Calculated properties

vapor-phase oxidative addition (OA) step Pt(CH2CHCH2)2 + NH3 → PtH(CH2CHCH2)2(NH2) by ωB97X-D3(BJ) => net charge on the Pt atom in reactant 1 by Hirshfeld partitioning 0.27 e, N–H bond length (reacting bond, second reactant) 1.01 Å, Mayer bond order of the reacting N-H bond in the second reactant 1.00, nitrogen partial charge in reactant 2 (Hirshfeld scheme) -0.33 e
the asymmetric 46.4° grain boundary (12 -11 5)/(16 -3 -5) (Σ29) in fcc Al by r2SCAN (remark: not checked against measurements; a lower structure may exist; sensitive to the k-points) => grain boundary formation energy 0.63 J m-2
a-Si3N4 with 4.3 NH2/nm² and 4.3 NH/nm², reaction RuO4 → RuO4* (in which the surface's Si-N bond parts) at a full inhibitor layer of benzenethiol (bound by PhSH + NH2* → C6H5S* + NH3; 3.4 per nm²), 1.16 nm² slab cell, gas phase at 10 Pa by transition-state theory on r²SCAN+rVV10 (remark: not checked against measurements; from a constrained structure, not a true saddle; its edge-sharing tetrahedra may be unusually reactive; one patch of a glass that a learned potential made; the final products' energy is unknown; the slab has a lower form; with estimated vibrations) => log10 of net reaction events per site per second at 150 °C, disregarding competing reactions -30.3, log10 of net reaction events per site per second at 250 °C, disregarding competing reactions -24.3, log10 of net reaction events per site per second at 350 °C, disregarding competing reactions -20.3
Ru (space group P63/mmc), interstitial B, most stable site, B next to 6 Ru by r2SCAN => d_min(B-Ru) 2.02 Å, shortest distance from B to any Ru site of the undistorted host lattice 1.89 Å
an isolated pair of neutral H and La atoms, lowest electronic state found, relative to the separate atoms by scalar-relativistic r²SCAN (remark: not checked against measurements; r2SCAN's free La atom has a configuration that isn't the lowest in CCSD(T)) => energy relative to the separated atoms at R = 1.6 Å -1.633 eV
(21-30) 180° domain wall in wurtzite CdS, kinked IDB*, kink spacing 2½ cells, migrating by kink motion, +3% biaxial strain perpendicular to the polar axis by HSE06 on r²SCAN+rVV10 geometries (remark: not checked against measurements) => σDW 84.1 mJ/m², barrier to domain-wall propagation by one step, whole wall moving together 46.9 mJ/m²
peroxide defect formed by hole self-trapping (charge state +2) in amorphous In-Ga-Zn-O (In:Ga:Zn = 4:2:3), in the few-Å vicinity of a VBM O atom, initially threefold coordinated (Zn 1.93 Å, Zn 2.02 Å, In 2.06 Å) by DD-PBE0 (remark: a learned potential made the glass; not checked against measurements, and a related check on crystals missed; a single hole may be bound too weakly; one site in one model) => correlation energy U -0.27 eV
Si2H6 adsorbed on Si-terminated tetragonal MoSi2(112) by rev-vdW-DF2 => d(Si–H) in the adsorbate 1.50 Å, Si–Si bond length in the adsorbate 2.35 Å
carbon dangling bond (C on a top-layer Si site, with three C neighbors) near the interface between SiO2 and the polar faces of 4H-SiC (model 4), 0.9 Å into the 4H-SiC from interface 1, the Si face, (0001), of 4H-SiC against SiO2, total charge 0, reaction: among the atoms of C• + NH3, a step that breaks Si-N and forms C-N by HISS (remark: one path at one site in one model; a more direct path may be much lower; not checked against measurements) => barrier for the forward reaction 1.04 eV
AlMe3 adsorbed on α-quartz SiO2(10-10) with 7.6 vicinal silanols per nm², molecular adsorption, coverage 0.76 nm⁻² by HSE06-D3//r²SCAN+rVV10 (remark: the same calculation in r2SCAN+rVV10 missed its lab check) => adsorption energy relative to ½ Al2Me6 -0.62 eV
gaseous Ti(SiH3)Cl3⁺, doublet, rearranged, cation of: trichloro(silyl)titanium by ωB97X-D3(BJ) => zero-point energy EZP 0.846 eV, lowest harmonic frequency 36 cm-1, maximum harmonic vibrational wavenumber 2386 cm-1
HfZrO4 (space group Pc), Al on Hf's site next to a vacancy of O, polar orthorhombic phase, Hf and Zr in alternate (001) planes, charge +2, spin 1/2, on the O site with 2 Hf and 2 Zr at a mean 2.19 Å, about C1 symmetry, nucleus: Zr with 6 O at 2.01 to 2.23 Å, 3.22 Å from the atom with the most spin by r²SCAN on HSE06 geometries => quadrupolar coupling constant of ⁹¹Zr -63.1 MHz, N↑ − N↓ in the atom's Voronoi cell -0.005 electrons
Ga DB (As_2O back-bonded) near Al2O3/GaAs(001) with Ga termination, 0.8 Å into the GaAs from interface 1, the upper cation-terminated (001) face of GaAs against Al2O3, total charge 0, reaction: Ga-H + H′2 → Ga-H′ + HH′ by HISS (remark: one path at one site in one model; the start was held apart, and is no minimum; not checked against measurements) => initial-state energy relative to the isolated neutral passivated site and gas-phase H2 1.67 eV
amorphous ternary oxide containing indium and zinc in a mole ratio of 1 to 2, H atom (neighbours Zn at 1.85 Å (which has 3 O), In at 1.89 Å (4 O), In at 2.21 Å (5 O); nearest O at 2.70 and 2.74 Å) at an O vacancy holding two H (charge +2; as one H on metal and a hydroxyl; the missing O was bonded to 2 In and 2 Zn; nearest metals Zn at 1.9 Å, In at 2.0 Å, In at 2.3 Å, Zn at 3.0 Å and Zn at 3.5 Å) by r2SCAN (remark: such values missed their lab check, which had only other elements; a learned potential made the glass) => quadrupolar coupling C_Q(²H) 0.039 MHz, quadrupole asymmetry parameter η 0.72
amorphous HfO2 capacitor with TiN(001) electrodes, Hf atom (bonded to 6 O at 1.99 to 2.33 Å and 1 N at 2.42 Å; 2.6 Å into the amorphous HfO2 from the electrode's outer plane) in a stack by r²SCAN ΔSCF (remark: atoms' shifts narrowly missed their lab check; one small model of the interface; the stack has a lower, rebuilt form; a final state screened by an electron from the metal, up to 1 eV under the poorly screened one; the oxide's binding energies are probably too high) => offset of the solid's Fermi-referenced Hf 4f binding energy from the vacuum-referenced Hf 4f ionization energy of gaseous HfF4 -8.00 eV
wurtzite Al0.67Sc0.33N with Y on 16.7% of the cation sites, (0001) film at +3% biaxial strain, one quasi-random Al24Sc16Y8N48 cell, single domain by r2SCAN (remark: not checked against measurements) => piezoelectric constant e33 3.75 C/m2, piezoelectric constant e31 -0.68 C/m2, piezoelectric constant e15 -0.06 C/m2, e31,f -3.95 C/m2
three-coordinated Si defect (2 × Si, 1 × O neighbors) near the interface of Si(001) with a SiO2/HfO2 stack, SiO2 next to the Si, 0.6 Å into the Si from interface 1, the upper (001) face of Si against SiO2, total charge 0, reaction: Si-H + H2O → Si-OH + H2 by HSE06 + transition-state theory with a kT/h prefactor (remark: one path at one site in one model; the products have a lower arrangement; not checked against measurements) => log10 k_−1 (k_−1 in s⁻¹, reverse step, ZPE-corrected) at 125 °C -7.3, log10 k_−1 (k_−1 in s⁻¹, reverse step, ZPE-corrected) at 400 °C 1.2
LuAl (space group Pbcm), structure optimized with r2SCAN, axes chosen so that b > a > c by HSE06 + Boltzmann transport with a constant mean free path (remark: the same calculation in r2SCAN missed its lab check; the mean Hall coefficient's sign depends on the scattering that is assumed) => effective carrier density derived from the magnitude of the averaged Hall coefficient at 295 K 7.83 ×10²² cm⁻³, Hall mobility at 295 K divided by the mean free path in nm 0.327 cm²/(V s)
wurtzite AlN, interstitial Cl, defects of charge +1, no scattering by free electrons or holes, mean over crystal directions by PBEsol (partly with r²SCAN force constants) + T-matrix and Boltzmann transport (remark: the same calculation in r2SCAN missed its lab check on dopants that give free carriers; the defect's scattering is probably a little low) => κL at room temperature with 1 × 10¹⁷ defects/cm³ 312 W/(m·K), lattice component of the thermal conductivity at room temperature with 1 × 10¹⁸ defects per cm³ 304 W/(m·K), κph (T = 300 K, n_def = 1 × 10¹⁹ cm⁻³) 251 W/(m·K), lattice heat conductivity for 1 × 10²⁰ defects per cubic centimetre at room temperature 126 W/(m·K), 300 K lattice thermal conductivity at a defect density of 1E21 cm-3 42.6 W/(m·K)
gaseous SiCl2(NEt2)⁻, singlet, anion of: dichloro(diethylamido)silicon by ωB97X-D3(BJ) => zero-point energy EZP 3.874 eV
hydroxylated β-Ga2O3(010) (5.8 terminal + 5.8 bridging OH per nm²) with adsorbed SiH2Cl2, coverage 0.73 per nm², reacted: split into SiH2Cl (on O) and Cl (on Ga), 1 Si-Cl bond opened by RPBE-D3//r²SCAN+rVV10 (remark: not checked against measurements; other products may be lower) => energy of reactive adsorption from the gas phase, negative for exothermic adsorption -1.36 eV
the aqueous equilibrium [RuF(OH)(H2O)4]²⁺ + HF ⇌ [RuF2(H2O)4]²⁺ + H2O by LC-ωPBE-D3(BJ)/SMD//B3LYP-D4 with no outer waters (remark: not checked against measurements, and ωB97M-V/SMD's mean absolute error on binding constants is 8.1 log units) => base-10 logarithm of the equilibrium constant at 25 °C 1.3
a shorted capacitor of polar (Pca21) Hf0.5Zr0.5O2 (001) between Pt(110) electrodes, 8 cation planes thick, ordered alloy, fcc Pt strained to fit the film, abrupt single-domain model, polarization counted from cubic fluorite, polarized from bottom to top, with one O vacancy in the outermost layer at the top interface, one per 79 Å², neutral cell by r²SCAN+rVV10 (remark: not checked against measurements; the electrode is strained by up to 5.7%; an electrode reconstructed) => post-relaxation distance from the vacant lattice site to the closest Zr 2.09 Å, post-relaxation distance from the vacant lattice site to the closest Pt 2.10 Å, post-relaxation distance from the vacant lattice site to the closest O 1.89 Å, post-relaxation distance from the vacant lattice site to the closest Hf 1.83 Å
amorphous ternary oxide containing gallium and zinc in a mole ratio of 1 to 5, O atom (bonded to 1 Ga and 2 Zn; 3.85 Å from the defect) at an O vacancy holding one H (charge -1; as H on metal; the missing O was bonded to 4 Zn; nearest metals Zn at 1.7 Å, Zn at 2.1 Å, Zn at 2.2 Å, Zn at 2.7 Å and Ga at 3.1 Å) by HSE06 on r²SCAN geometries (remark: such values missed their lab check; a learned potential made the glass; it may ionize in a larger cell; metals trap two of the electrons, and in HSE06 such forms are almost never as stable as charge +1) => nuclear quadrupole coupling constant C_Q of ¹⁷O 4.55 MHz
B2 MgAg, DFT-r2SCAN optimised crystal structure by PBEsol => Fermi velocity averaged over the Fermi surface 13.4 ×10⁵ m/s
3C-SiC (space group F-43m), Ag on Si's site by r2SCAN (remark: this charge state isn't settled) => silver Bader net charge at a total defect charge of +1 0.50 e
the reaction Mo(NH3)I* → Mo(NH3)* + I* on Mo/N-terminated β-Mo2N(001) by harmonic transition-state theory on rev-vdW-DF2 (remark: this method missed its lab check on barriers) => base-10 logarithm of the forward reaction rate constant in s⁻¹ at 200 °C 11.8, base-10 logarithm of the forward reaction rate constant in s⁻¹ at 300 °C 11.8, base-10 logarithm of the forward reaction rate constant in s⁻¹ at 400 °C 11.9, log10(k_rev/s⁻¹) at 300 °C, per site at unit coverages 9.2
bare RuAl (110) substrate, surface Ru atom (bonded to 6 Al and 4 Ru, and to 2 C of the adsorbate; 0.2 Å above the adsorbate-free surface's top heavy atom; one of 2 alike) beside intact adsorbed hexafluorobutadiene, at a coverage of 1.00/nm² by r²SCAN on r²SCAN+rVV10 geometries (remark: at best metastable, as a reacted form is lower) => Q_Bader of Ru (ground state) -1.32 e, Bader charge on Ru in the core-hole state, including the charge of the hole -1.28 e
Cu(100)-supported Ru4 cluster, most stable structure located, not reacted with the substrate by PBEsol (remark: the same calculation in r2SCAN+rVV10 missed its lab check) => −E_form per atom of the adsorbed cluster, relative to isolated adatoms (positive = stable) 1.50 eV, energy to remove one atom from the cluster as an isolated adatom 3.00 eV, formation energy per atom with respect to bulk metal 1.75 eV, cohesive energy per atom of the adsorbed cluster, including its bonding to the surface, vs. free atoms (positive = bound) 6.02 eV, energy cost of dividing into two surface-bound clusters with 2 and 2 atoms 2.77 eV
Mo (space group Im-3m), La on Mo's site by r2SCAN => ΔV_rel, 216-site supercell 9.2 Å3, minimum interatomic distance between the defect atom and Mo 2.79 Å, Q_Bader(La), defect atom 0.42 e
the aqueous cleavage of the Si-Si bond of Si(OH)3-SiH2CH3 (a cluster model of carbon-doped silicon) by OH⁻, 3 further explicit waters, etchant at 1 mol/L, associative path by LC-ωPBE-D3(BJ)/SMD//B3LYP-D4 (remark: this method missed its lab check) => ΔG of the reactant complex vs. separated reactants (25 °C) -3.1 kJ mol⁻¹, Gibbs free energy of the first transition state (Si-O bond formation) relative to the separated reactants at 25 °C 43.4 kJ mol⁻¹, G(adduct intermediate) − G(separated reactants) at 25 °C 29.0 kJ mol⁻¹, relative Gibbs free energy of transition state 2 at 25 °C (Si–Si bond cleavage and H transfer, separated reactants taken as zero) 59.7 kJ mol⁻¹, ΔGPC relative to isolated reactants (T = 25 °C) -112.3 kJ mol⁻¹
an isolated pair of neutral O and Cu atoms, lowest electronic state found, head-on collision, by centre-of-mass energy by scalar-relativistic Hartree-Fock (remark: not checked against measurements) => r_min at 1000 eV 0.3863 Å, r_min at 3000 eV 0.2425 Å